compound & theory & remark & bulk modulus K [GPa] & measured \\
\hline
zinc blende GaP & PBEsol & doubtful & 85 & bulk modulus = 88.7 GPa (zincblende) \\